Computed values

According to HSE06, Y on C's site in C [Fd-3m] (net spin 1 μB at charge 0 and 0 μB at charge -1) (remark: such values missed their lab check) has a relaxation energy (charge 0, from the geometry of charge -1) of 0.46 eV, a Huang Rhys factor (charge 0, from the geometry of charge -1) of 16, an effective phonon energy (charge 0, along the 0/-1 configuration coordinate) of 28 meV, a relaxation energy (charge -1, from the geometry of charge 0) of 0.41 eV, a Huang Rhys factor (charge -1, from the geometry of charge 0) of 23 and an effective phonon energy (charge -1, along the 0/-1 configuration coordinate) of 18 meV.

At the DD-r2SCAN level, O on Si's site in diamond cubic Si [Fd-3m] (net spin 0 μB at charge 0 and 1 μB at charge -1) (remark: it has rearranged away from the named sites; such values missed their lab check) shows a relaxation energy (charge 0, from the geometry of charge -1) of 0.12 eV, a Huang Rhys factor (charge 0, from the geometry of charge -1) of 7.9, an effective phonon energy (charge 0, along the 0/-1 configuration coordinate) of 16 meV, a relaxation energy (charge -1, from the geometry of charge 0) of 0.14 eV, a Huang Rhys factor (charge -1, from the geometry of charge 0) of 8.2 and an effective phonon energy (charge -1, along the 0/-1 configuration coordinate) of 18 meV.

According to r2SCAN, an O–H defect pair (O(As)–H(i)) in gallium(III) arsenide (GaAs) (M_tot = 0 μ_B at q = +2, M_tot = 1 μ_B at q = +1) (remark: one charge is never the lowest (negative U); such values missed their lab check) has a relaxation energy (charge +2, from the geometry of charge +1) of 0.47 eV and a relaxation energy (charge +1, from the geometry of charge +2) of 0.51 eV.

At the DD-r2SCAN level, a F-for-S substitution in molybdenite (molybdenum(IV) sulfide) [P6_3/mmc] (M_tot = 0 μ_B at q = +1, M_tot = 1 μ_B at q = 0) (remark: such values missed their lab check) shows a relaxation energy (charge +1, from the geometry of charge 0) of 0.39 eV, a Huang Rhys factor (charge +1, from the geometry of charge 0) of 12, an effective phonon energy (charge +1, along the +1/0 configuration coordinate) of 32 meV, a relaxation energy (charge 0, from the geometry of charge +1) of 0.29 eV, a Huang Rhys factor (charge 0, from the geometry of charge +1) of 13 and an effective phonon energy (charge 0, along the +1/0 configuration coordinate) of 22 meV.

At the DD-r2SCAN level, a H–O defect pair (H(i)–O(i)) in monoclinic hafnium dioxide (M_tot = 1 μ_B at q = -2, M_tot = 0 μ_B at q = -3, metastable state at q = -3) (remark: one charge is never the lowest (negative U); the pair isn't bound at some charges; from an extrapolated curve; such values missed their lab check) shows a relaxation energy (charge -3, from the geometry of charge -2) of 3.79 eV.

At the DD-r2SCAN level, Mn on Ga's site next to a vacancy of N in wurtzite GaN [P63mc] (net spin 4 μB at charge +1 and 5 μB at charge 0, in a metastable form at charge +1) (remark: such values missed their lab check) shows a relaxation energy (charge +1, from the geometry of charge 0) of 0.59 eV, a Huang Rhys factor (charge +1, from the geometry of charge 0) of 17, an effective phonon energy (charge +1, along the +1/0 configuration coordinate) of 30 meV, a relaxation energy (charge 0, from the geometry of charge +1) of 0.77 eV, a Huang Rhys factor (charge 0, from the geometry of charge +1) of 21 and an effective phonon energy (charge 0, along the +1/0 configuration coordinate) of 32 meV.

At the HSE06 level, a Mn-for-Ti substitution in rutile titania (M_tot = 3 μ_B at q = 0, M_tot = 4 μ_B at q = -1) (remark: depends on the cell's size; such values missed their lab check) shows a relaxation energy (charge 0, from the geometry of charge -1) of 1.11 eV, a Huang Rhys factor (charge 0, from the geometry of charge -1) of 31, an effective phonon energy (charge 0, along the 0/-1 configuration coordinate) of 31 meV, a relaxation energy (charge -1, from the geometry of charge 0) of 1.13 eV, a Huang Rhys factor (charge -1, from the geometry of charge 0) of 30 and an effective phonon energy (charge -1, along the 0/-1 configuration coordinate) of 32 meV.

At the HISS level, Pt on Ti's site in tetragonal SrTiO3 [I4/mcm] (net spin 1 μB at charge +1 and 0 μB at charge 0) (remark: depends on the cell's size; may include a distortion of the host itself; such values missed their lab check) shows a relaxation energy (charge +1, from the geometry of charge 0) of 0.90 eV, a Huang Rhys factor (charge +1, from the geometry of charge 0) of 15, an effective phonon energy (charge +1, along the +1/0 configuration coordinate) of 50 meV, a relaxation energy (charge 0, from the geometry of charge +1) of 0.92 eV, a Huang Rhys factor (charge 0, from the geometry of charge +1) of 15 and an effective phonon energy (charge 0, along the +1/0 configuration coordinate) of 52 meV.

At the HISS level, a Mg–vacancy defect pair (Mg(Al)–Va(Al)) in aluminum nitride (AlN) (M_tot = 2 μ_B at q = -2, M_tot = 1 μ_B at q = -3) (remark: the pair isn't bound at some charges; such values missed their lab check) shows a relaxation energy (charge -2, from the geometry of charge -3) of 0.88 eV, a Huang Rhys factor (charge -2, from the geometry of charge -3) of 13, an effective phonon energy (charge -2, along the -2/-3 configuration coordinate) of 59 meV, a relaxation energy (charge -3, from the geometry of charge -2) of 0.91 eV, a Huang Rhys factor (charge -3, from the geometry of charge -2) of 13 and an effective phonon energy (charge -3, along the -2/-3 configuration coordinate) of 63 meV.

At the HSE06 level, Mg on Si's site next to a vacancy of O in α-quartz SiO2 [P3221] (net spin 1 μB at charge -1 and 0 μB at charge -2, in a metastable form at charge -2) (remark: such values missed their lab check) shows a relaxation energy (charge -1, from the geometry of charge -2) of 1.66 eV, a Huang Rhys factor (charge -1, from the geometry of charge -2) of 43, an effective phonon energy (charge -1, along the -1/-2 configuration coordinate) of 33 meV, a relaxation energy (charge -2, from the geometry of charge -1) of 1.90 eV, a Huang Rhys factor (charge -2, from the geometry of charge -1) of 38 and an effective phonon energy (charge -2, along the -1/-2 configuration coordinate) of 44 meV.

According to DD-r2SCAN, a W-for-Al substitution in sapphire (aluminium oxide) (M_tot = 0 μ_B at q = -3, M_tot = 1 μ_B at q = -4) (remark: one charge is never the lowest (negative U); a lower electronic state was found; an unsure charge correction; a lower state was found; from an extrapolated curve; such values missed their lab check) has a relaxation energy (charge -4, from the geometry of charge -3) of 2.83 eV.

At the HSE06 level, a C-for-O substitution in rutile stannic oxide [P4_2/mnm] (M_tot = 0 μ_B at q = +6, M_tot = 1 μ_B at q = +5) (remark: it has rearranged away from the named sites; the same atoms are lower as another defect; one charge is never the lowest (negative U); an unsure charge correction; from an extrapolated curve; such values missed their lab check) shows a relaxation energy (charge +5, from the geometry of charge +6) of 0.62 eV and a Huang Rhys factor (charge +5, from the geometry of charge +6) of 23.

According to HSE06, a Sn–Zn defect pair (Sn(In)–Zn(Ga)) in IGZO (InGaZnO4) [P2/m] (cation-ordered model, 6-fold O-coordinated In site, mean neighbour distance 2.19 Å, spin moment 1 μB at charge +1 and 0 μB at charge 0) (remark: from an extrapolated curve; such values missed their lab check) has a relaxation energy (charge +1, from the geometry of charge 0) of 0.75 eV and a Huang Rhys factor (charge +1, from the geometry of charge 0) of 22.

At the HSE06 level, a Sb-for-Hf substitution in HZO (HfZrO4) [Pc] (M_tot = 0 μ_B at q = -3, M_tot = 1 μ_B at q = -4, metastable state at q = -4) (remark: one charge is never the lowest (negative U); the same atoms are lower as another defect; from an extrapolated curve; such values missed their lab check) shows a relaxation energy (charge -4, from the geometry of charge -3) of 1.40 eV and a Huang Rhys factor (charge -4, from the geometry of charge -3) of 48.

According to DD-r2SCAN, Ca on Ga's site next to a vacancy of O in beta-Ga2O3 [C2/m] (on the O site with 3 Ga neighbours at a mean 1.91 Å and the Ga site with 6 O neighbours at a mean 2.00 Å, net spin 0 μB at charge +1 and 1 μB at charge 0) (remark: one charge is never the lowest (negative U); from an extrapolated curve; such values missed their lab check) has a relaxation energy (charge 0, from the geometry of charge +1) of 2.45 eV.

At the HISS level, a Ca-for-La substitution in rhombohedral perovskite lanthanum aluminum oxide (M_tot = 2 μ_B at q = +1, M_tot = 1 μ_B at q = 0) (remark: from an extrapolated curve; such values missed their lab check) shows a relaxation energy (charge +1, from the geometry of charge 0) of 1.15 eV and a Huang Rhys factor (charge +1, from the geometry of charge 0) of 32.

According to DD-r2SCAN, a vacant B site in h-boron nitride [P6_3/mmc] (M_tot = 1 μ_B at q = -2, M_tot = 0 μ_B at q = -3, metastable state at q = -2) (remark: an unsure charge correction; such values missed their lab check) has a relaxation energy (charge -2, from the geometry of charge -3) of 1.59 eV and a relaxation energy (charge -3, from the geometry of charge -2) of 0.65 eV.

According to r2SCAN, an As-for-Zr substitution in monoclinic zirconium oxide [P2_1/c] (M_tot = 1 μ_B at q = -2, M_tot = 0 μ_B at q = -3) (remark: one charge is never the lowest (negative U); the same atoms are lower as another defect; from an extrapolated curve; such values missed their lab check) has a relaxation energy (charge -3, from the geometry of charge -2) of 0.91 eV and a Huang Rhys factor (charge -3, from the geometry of charge -2) of 25.

According to DD-r2SCAN, an O–vacancy defect pair (O(N)–Va(N)) in beta-silicon nitride [P6_3/m] (N sites with 3 Si ligands, mean bond length 1.73 Å, and 3 Si ligands, mean bond length 1.74 Å, net spin moment 1 μB when the charge is +1 and 0 μB when it is 0) (remark: one charge is never the lowest (negative U); such values missed their lab check) has a relaxation energy (charge +1, from the geometry of charge 0) of 1.06 eV, a Huang Rhys factor (charge +1, from the geometry of charge 0) of 19, an effective phonon energy (charge +1, along the +1/0 configuration coordinate) of 48 meV, a relaxation energy (charge 0, from the geometry of charge +1) of 1.17 eV, a Huang Rhys factor (charge 0, from the geometry of charge +1) of 19 and an effective phonon energy (charge 0, along the +1/0 configuration coordinate) of 54 meV.

According to DD-r2SCAN, C on Ge's site next to C on Ge's site in diamond-cubic Ge [Fd-3m] (net spin 0 μB at charge 0 and 1 μB at charge -1) (remark: the pair isn't bound at some charges; from an extrapolated curve; such values missed their lab check) has a relaxation energy (charge 0, from the geometry of charge -1) of 0.49 eV and a relaxation energy (charge -1, from the geometry of charge 0) of 0.91 eV.

At the DD-r2SCAN level, a Pt-for-Zn substitution in zinc(II) oxide (ZnO) (M_tot = 2 μ_B at q = +2, M_tot = 1 μ_B at q = +1) (remark: the spin is unsure; such values missed their lab check) shows a relaxation energy (charge +2, from the geometry of charge +1) of 0.84 eV, a Huang Rhys factor (charge +2, from the geometry of charge +1) of 52, an effective phonon energy (charge +2, along the +2/+1 configuration coordinate) of 13 meV, a relaxation energy (charge +1, from the geometry of charge +2) of 1.07 eV, a Huang Rhys factor (charge +1, from the geometry of charge +2) of 48 and an effective phonon energy (charge +1, along the +2/+1 configuration coordinate) of 19 meV.

According to HSE06, N at an interstitial site in bixbyite indium sesquioxide (M_tot = 2 μ_B at q = +1, M_tot = 1 μ_B at q = 0) (remark: from an extrapolated curve; such values missed their lab check) has a relaxation energy (charge 0, from the geometry of charge +1) of 1.27 eV and a Huang Rhys factor (charge 0, from the geometry of charge +1) of 31.

According to DD-r2SCAN, a Fe-for-Mg substitution in magnesia (MgO) (M_tot = 5 μ_B at q = +1, M_tot = 4 μ_B at q = 0) (remark: such values missed their lab check) has a relaxation energy (charge +1, from the geometry of charge 0) of 1.32 eV, a Huang Rhys factor (charge +1, from the geometry of charge 0) of 16, an effective phonon energy (charge +1, along the +1/0 configuration coordinate) of 77 meV, a relaxation energy (charge 0, from the geometry of charge +1) of 1.34 eV, a Huang Rhys factor (charge 0, from the geometry of charge +1) of 17 and an effective phonon energy (charge 0, along the +1/0 configuration coordinate) of 76 meV.

At the HISS level, a Cu-for-Si substitution in sinoite (disilicon dinitride oxide) (M_tot = 1 μ_B at q = -2, M_tot = 0 μ_B at q = -3) (remark: such values missed their lab check) shows a relaxation energy (charge -2, from the geometry of charge -3) of 0.87 eV, a Huang Rhys factor (charge -2, from the geometry of charge -3) of 18, an effective phonon energy (charge -2, along the -2/-3 configuration coordinate) of 40 meV, a relaxation energy (charge -3, from the geometry of charge -2) of 0.77 eV, a Huang Rhys factor (charge -3, from the geometry of charge -2) of 17 and an effective phonon energy (charge -3, along the -2/-3 configuration coordinate) of 35 meV.

At the r2SCAN with HSE06 band edges level, a Sr-for-B substitution in cubic boron arsenide [F-43m] (remark: unreliable, as a larger cell changes the relaxation energy greatly; this method missed its lab check on levels) shows a relaxation energy (hole capture at charge -1) of 0.16 eV and a mean phonon energy (hole capture at charge -1) of 37 meV.

At the HISS level, a P–Sc defect pair (P(C)–Sc(Si)) in 4H-silicon carbide (on the quasi-cubic site of C and the quasi-cubic site of Si, net spin 1 μB at charge +1 and 0 μB at charge 0) (remark: such values missed their lab check) shows a relaxation energy (charge +1, from the geometry of charge 0) of 0.46 eV, a Huang Rhys factor (charge +1, from the geometry of charge 0) of 7.1, an effective phonon energy (charge +1, along the +1/0 configuration coordinate) of 58 meV, a relaxation energy (charge 0, from the geometry of charge +1) of 0.50 eV, a Huang Rhys factor (charge 0, from the geometry of charge +1) of 7.5 and an effective phonon energy (charge 0, along the +1/0 configuration coordinate) of 61 meV.

According to HISS, Si on Y's site in cubic Y2O3 [Ia-3] (on the Y site with 6 O neighbours at a mean 2.28 Å, net spin 1 μB at charge +2 and 0 μB at charge +1) (remark: such values missed their lab check) has a relaxation energy (charge +2, from the geometry of charge +1) of 1.37 eV, a Huang Rhys factor (charge +2, from the geometry of charge +1) of 37, an effective phonon energy (charge +2, along the +2/+1 configuration coordinate) of 33 meV, a relaxation energy (charge +1, from the geometry of charge +2) of 1.43 eV, a Huang Rhys factor (charge +1, from the geometry of charge +2) of 36 and an effective phonon energy (charge +1, along the +2/+1 configuration coordinate) of 36 meV.

According to HISS, a Zr-for-Ga substitution in gallium(III) phosphide (GaP) (M_tot = 1 μ_B at q = 0, M_tot = 2 μ_B at q = -1) (remark: such values missed their lab check) has a relaxation energy (charge 0, from the geometry of charge -1) of 0.08 eV, a Huang Rhys factor (charge 0, from the geometry of charge -1) of 3.1, an effective phonon energy (charge 0, along the 0/-1 configuration coordinate) of 22 meV, a relaxation energy (charge -1, from the geometry of charge 0) of 0.08 eV, a Huang Rhys factor (charge -1, from the geometry of charge 0) of 3.0 and an effective phonon energy (charge -1, along the 0/-1 configuration coordinate) of 22 meV.